Simulation summary

1. rhombohedral LaAlO3 (R-3c), Sr on La's site next to a vacancy of Al: r2SCAN meta-GGA (remark: the host may rearrange around Sr_La–v_Al(+1); a lower state of Sr_La–v_Al(+1) may be missing; the host may rearrange around Sr_La–v_Al(0); a level of Sr_La–v_Al may be missing) (+/0) thermodynamic transition level above the valence band edge -0.13 eV
2. Cu₂HgSnTe₄ (I4̄2m, tetragonal), Sn(Cu): HSE06 hybrid DFT (remark: further charges may be stable) (+/0) thermodynamic transition level above the valence band edge 0.39 eV, (+/0) thermodynamic transition level below the conduction band edge 0.00 eV
3. Al₂BiSb (I4̄2d, tetragonal), Hᵢ: DD-RSH-CAM (+/-) thermodynamic transition level above the valence band edge 0.41 eV, (+/-) thermodynamic transition level below the conduction band edge 0.94 eV
4. 24R-SiC, V(Si), position 3a, x/a = 0, y/b = 0, z/c = 0.71: HSE06 hybrid DFT (+/0) thermodynamic transition level above the valence band edge 1.98 eV, (+/0) thermodynamic transition level below the conduction band edge 0.63 eV, (0/-) thermodynamic transition level above the valence band edge 2.03 eV, (0/-) thermodynamic transition level below the conduction band edge 0.58 eV
5. Rb₂Zn₂AsP (P6̄m2, hexagonal), Cr(Zn), 1c position, (x, y, z) = (1/3, 2/3, 0): HSE06 hybrid DFT (0/-) thermodynamic transition level above the valence band edge 1.00 eV, (0/-) thermodynamic transition level below the conduction band edge 0.18 eV
6. Ca2MgWO6 (P21/c), W on Mg's site: r2SCAN with HSE06 band edges (2+/+) thermodynamic transition level above the valence band edge 3.90 eV, (2+/+) thermodynamic transition level below the conduction band edge 0.95 eV, (+/0) thermodynamic transition level above the valence band edge 4.43 eV, (+/0) thermodynamic transition level below the conduction band edge 0.42 eV, (0/-) thermodynamic transition level above the valence band edge 4.60 eV, (0/-) thermodynamic transition level below the conduction band edge 0.25 eV
7. hexagonal GeO₂, nearest-neighbor F(O)–P(Ge) pair: PBE0 (remark: F_O–P_Ge(0) has rearranged away from the named sites) (2+/0) thermodynamic transition level above the valence band edge 4.12 eV
8. LiAlSi2O6 (C2/c), Li vacancy: DD-RSH-CAM (remark: further charges may be stable) (+/0) thermodynamic transition level above the valence band edge 2.21 eV, (+/0) thermodynamic transition level below the conduction band edge 7.76 eV
9. YBi(PO4)2 (I-4m2), V on Y's site: r2SCAN with HSE06 band edges (remark: further charges may be stable) (2+/+) thermodynamic transition level above the valence band edge 0.15 eV, (2+/+) thermodynamic transition level below the conduction band edge 6.09 eV, (+/0) thermodynamic transition level above the valence band edge 1.28 eV, (+/0) thermodynamic transition level below the conduction band edge 4.96 eV, (0/-) thermodynamic transition level above the valence band edge 2.98 eV, (0/-) thermodynamic transition level below the conduction band edge 3.26 eV
10. monoclinic LaTaO4 (P21/c), La vacancy: r2SCAN with HSE06 band edges (3+/2+) thermodynamic transition level above the valence band edge 0.38 eV, (3+/2+) thermodynamic transition level below the conduction band edge 4.65 eV
11. Cu₂CdSnTeSe₃ (Cm, monoclinic), Sb(Sn): HSE06 hybrid DFT (+/0) thermodynamic transition level above the valence band edge 0.44 eV, (+/0) thermodynamic transition level below the conduction band edge 0.16 eV
12. elpasolite Cs₂NaScF₆ (Fm3̄m, cubic), O(F): r2SCAN with HSE06 band edges (2+/+) thermodynamic transition level above the valence band edge 0.45 eV